Simulation summary

When a Ca_Zr center in tetragonal ZrO2 is calculated with DFT (r2SCAN), the d_min(Ca–O), q = 0 is 2.25 angstrom and the calcium displacement from the lattice site in the 0 charge state is 0.09 angstrom.